{"formula": "tetragonal Ag2 Ga1 Sc1 Se4", "sg": "I4̄, #82", "xc": "r²SCAN", "formation energy [eV per atom]": -0.84}
{"formula": "HfTi2GeO8", "sg": "Cmm2", "xc": "GGA-PBEsol", "formation energy [eV per atom]": -2.83}
{"formula": "tetragonal Ag4 Al1", "sg": "I4/m, #87", "xc": "HSE", "formation energy [eV per atom]": -0.05}
{"formula": "tetragonal Cd1 Mg2 O4 Zn1", "sg": "I4̄2m, #121", "xc": "r²SCAN+D3(BJ)", "formation energy [eV per atom]": -2.13}
{"formula": "monoclinic Cd2 O1 S1 Te4 Zn4", "sg": "C2, #5", "xc": "r²SCAN", "formation energy [eV per atom]": -0.65}
{"formula": "triclinic Al1 Cu2 S3 Se1 Tl1", "sg": "P1, #1", "xc": "HSE", "formation energy [eV per atom]": -0.62}
{"formula": "hexagonal Br2 H1 Lu1", "sg": "P6₃/mmc, #194", "xc": "r²SCAN+rVV10", "formation energy [eV per atom]": -1.83}
{"formula": "Li4BaBi2", "sg": "R-3m", "xc": "GGA-PBEsol", "formation energy [eV per atom]": -0.71}
{"formula": "monoclinic Ca1 K2 S4 Ti1", "sg": "P2/m, #10", "xc": "HSE", "formation energy [eV per atom]": -1.61}
{"formula": "tetragonal Pt2 W1", "sg": "I4/mmm, #139", "xc": "r²SCAN", "formation energy [eV per atom]": -0.21}
{"formula": "rhombohedral Al5 As4 B2 Sb3", "sg": "R3m, #160", "xc": "r²SCAN", "formation energy [eV per atom]": -0.11}
{"formula": "monoclinic ordered In₀.₇₅Al₀.₂₅Bi", "sg": "Pm, #6", "xc": "HSE", "formation energy [eV per atom]": -0.04}
{"formula": "monoclinic In1 Li1 Mg2 Se4", "sg": "Cm, #8", "xc": "WC", "formation energy [eV per atom]": -1.05}
{"formula": "orthorhombic FeNbO₄ (iron(III) niobate)", "sg": "Pnc2, #30", "xc": "r²SCAN", "remark": "not the ground state", "formation energy [eV per atom]": -2.36}
{"formula": "rhombohedral Ba1 Pd2 Sn1", "sg": "R3̄m, #166", "xc": "AM05", "formation energy [eV per atom]": -0.69}
{"formula": "monoclinic Cd3 Hg3 S4 Se2", "sg": "Cm, #8", "xc": "PET-OMAD-S (machine-learned potential)", "formation energy [eV per atom]": -0.39}
{"formula": "monoclinic Mn1 P4 Ru1", "sg": "P2/m, #10", "xc": "SevenNet-l3i5 (machine-learned potential)", "formation energy [eV per atom]": -0.54}
{"formula": "triclinic As1 S1 Si1", "sg": "P1̄, #2", "xc": "LDA", "remark": "doubtful: it relaxed to a cell whose proportions differ from the given one's by over 8%", "formation energy [eV per atom]": -0.34}
{"formula": "monoclinic Cl3 F3 O2 W2", "sg": "Pm, #6", "xc": "optPBE-vdW", "formation energy [eV per atom]": -2.01}
{"formula": "cubic O1 Sn2 Ti6", "sg": "Fm3̄m, #225", "xc": "HSE", "formation energy [eV per atom]": -0.81}
{"formula": "rhombohedral Au1 Cl6 Cs1", "sg": "R3̄, #148", "xc": "r²SCAN+D3(BJ)-ATM", "formation energy [eV per atom]": -0.84}
{"formula": "BaSrWAlO6", "sg": "F-43m", "xc": "LAK", "formation energy [eV per atom]": -2.96}
{"formula": "orthorhombic ordered InAs₀.₈Sb₀.₂", "sg": "Imm2, #44", "xc": "LDA", "remark": "doubtful: it includes the strain energy of another functional's geometry", "formation energy [eV per atom]": -0.18}
{"formula": "monoclinic Al1 In3 P3 Sb1", "sg": "Cm, #8", "xc": "r²SCAN", "formation energy [eV per atom]": -0.36}
{"formula": "orthorhombic Ca1 Ga1 Si1 Y1", "sg": "Amm2, #38", "xc": "mBEEF", "remark": "doubtful: it includes the strain energy of another functional's geometry", "formation energy [eV per atom]": -0.63}
{"formula": "tetragonal Al1 Pb1 Re1", "sg": "I4mm, #107", "xc": "SOGGA", "formation energy [eV per atom]": 0.35}
{"formula": "orthorhombic N4 Ti3 W1", "sg": "Pmm2, #25", "xc": "MS2", "remark": "doubtful: it includes the strain energy of another functional's geometry", "formation energy [eV per atom]": -1.33}
{"formula": "Bi4S4Br2ICl", "sg": "Fmm2", "xc": "SevenNet-l3i5+D3(BJ) (machine-learned potential)", "remark": "doubtful: it relaxed to a cell whose proportions differ from the given one's by over 8%", "formation energy [eV per atom]": -0.68}
{"formula": "rhombohedral Al2 Co3", "sg": "R3̄m, #166", "xc": "GGA-PBEsol", "formation energy [eV per atom]": -0.27}
{"formula": "tetragonal Pd2 Ta1 Ti1", "sg": "P4mm, #99", "xc": "rev-vdW-DF2", "formation energy [eV per atom]": -0.47}
{"formula": "CrB-type VB", "sg": "Cmcm", "xc": "r²SCAN", "formation energy [eV per atom]": -0.92, "measured": "formation enthalpy = -138.49 kJ/mol, or -0.71768 eV/atom (298 K)"}
{"formula": "orthorhombic Mn6 Nb2 Ta1 V3", "sg": "Cmmm, #65", "xc": "MS2", "remark": "doubtful: it includes the strain energy of another functional's geometry", "formation energy [eV per atom]": -0.27}